First-principles data

Task: estimate the optB88-vdW//rev-vdW-DF2 result for the decomposition of surface-bound HCOOH to surface-bound CHOH and O on Mo(110) with 5.3 coadsorbed I atoms per nm² (slab area 1.12 × 10⁻¹⁴ cm² per cell) (remark: the same calculation in rev-vdW-DF2 missed its lab check on clean surfaces' barriers).
Answer: barrier height from the adsorbed reactant to the transition state 0.15 eV, reverse reaction barrier with respect to separately adsorbed products 1.11 eV and coverage-induced shift of the transition-state energy from its clean-surface value, both relative to the gas phase 0.70 eV

Q: What does RPBE//rev-vdW-DF2 give for the reaction Co(iPr-dad)2* → Co(iPr-dad)* + iPr-dad* on Co/Si-terminated CoSi(100) precovered with 5.1 Cl per nm² (1.56 nm² cell, iPr-dad: 1,4-diisopropyl-1,4-diazabutadiene) (remark: the barrier may be far too high, as the path may not begin at the reactant's lowest pose; the surface itself rearranges; the layer rearranges into a higher form than its reference, and a lower one may exist; a lower path may have been missed; DFT didn't follow the whole path; the reactant is unbound in this method, so this means little)?
A: The barrier height from the adsorbed reactant to the transition state is 3.47 eV.

Q: What does optB88-vdW//rev-vdW-DF2 give for surface decomposition of AlH(CH₃)₂Cl* to Al(CH₃)₂Cl* + H* on the Al termination of Ni₂Al₃(101̄1) (remark: the same calculation in rev-vdW-DF2 missed its lab check)?
A: The barrier height from the adsorbed reactant to the transition state is 0.44 eV.

Q: What does optB88-vdW//rev-vdW-DF2 give for IrF₆* → IrF₅* + F* on Ir(211) precovered with 7.3 CO/nm² (slab area 1.09 × 10⁻¹⁴ cm² per cell) (remark: the same calculation in rev-vdW-DF2 missed its lab check on clean surfaces' barriers; the layer has a lower arrangement that the search missed; the barrier may be too high, as the path starts above the reactants' lowest state; the layer rearranges into a higher form than its reference, and a lower one may exist)?
A: The barrier height from the adsorbed reactant to the transition state is 0.72 eV.

Task: estimate the optB88-vdW//rev-vdW-DF2 result for the reaction Mo((CH3)3CN)2(N(CH3)2)2* → Mo((CH3)3CN)(N(CH3)2)2* + (CH3)3CN* on Si-terminated tetragonal MoSi2(112) precovered with 4.8 Cl per nm² (slab area 1.65 × 10⁻¹⁴ cm² per cell) (remark: the same calculation in rev-vdW-DF2 missed its lab check on clean surfaces' barriers; the surface itself rearranges; the layer rearranges into a higher form than its reference, and a lower one may exist; only an estimate, as no saddle converged).
Answer: barrier height from the adsorbed reactant to the transition state 2.35 eV and transition-state energy relative to the gas-phase reactant 0.48 eV

Task: estimate the rev-vdW-DF2 result for the reaction Mo(PF3)* → Mo* + PF3* on Si-terminated Mo5Si3(110) (remark: this method missed its lab check; a ligand is bound by another atom than usual).
Answer: barrier height from the adsorbed reactant to the transition state 1.21 eV

Task: estimate the rev-vdW-DF2 result for the reaction Ti(CH3)(Cp)* → Ti(CH3)* + (Cp)* on Si/Ti-terminated C54-TiSi2(131) (axes a < b < c) (remark: this method missed its lab check; the saddle has no imaginary mode on a rigid slab; the surface itself rearranges; the barrier may be too low, as DFT didn't follow the whole path; a much lower path may exist; DFT didn't follow the whole path).
Answer: barrier height from the adsorbed reactant to the transition state 1.89 eV

Task: estimate the optB88-vdW//rev-vdW-DF2 result for the reaction Rh(hfac)(CO)2* → Rh(CF3C(O)CC(CF3)O)(CO)2* + H* on Rh(100) (hfac: hexafluoroacetylacetonate) (remark: the same calculation in rev-vdW-DF2 missed its lab check).
Answer: barrier height from the adsorbed reactant to the transition state 1.23 eV and transition-state energy relative to the gas-phase reactant -3.01 eV

Q: What does RPBE//rev-vdW-DF2 give for the decomposition of Al(C2H5)2(Cp)* into Al(C₂H₅)₂* and (Cp)* on Al/Ru-terminated RuAl(110) (remark: an adsorbate's ring lies on the surface, and has nearly left its metal)?
A: The barrier height from the adsorbed reactant to the transition state is 0.09 eV.

Task: estimate the rev-vdW-DF2 result for the reaction Co(tmeda)Cl2* → Co(CH3N(CH2)CH2CH2N(CH3)CH3)Cl2* + H* on Si-terminated CoSi2(111) precovered with 6.1 I per nm² (1.49 nm² cell, tmeda: tetramethylethylenediamine) (remark: this method missed its lab check on clean surfaces' barriers; an adsorbed state may be short-lived; the layer rearranges into a higher form than its reference, and a lower one may exist; the search may have missed a lower arrangement of the layer; the barrier may be too low, as DFT didn't follow the whole path).
Answer: barrier height from the adsorbed reactant to the transition state 0.91 eV

Q: What does rev-vdW-DF2 give for the step (CH₃)₂NNH₂* → CH₃N(CH₂)NH₂* + H* on COD-precovered Ru(0001) (1.3 COD/nm²) (1.59 nm² cell, cod: 1,5-cyclooctadiene) (remark: this method missed its lab check on clean surfaces' barriers)?
A: The barrier height from the adsorbed reactant to the transition state is 0.62 eV.

Task: estimate the rev-vdW-DF2 result for the reaction CH3NH* → CH2NH* + H* on Al-terminated D023-ZrAl3(110) (remark: this method missed its lab check).
Answer: barrier height from the adsorbed reactant to the transition state 2.05 eV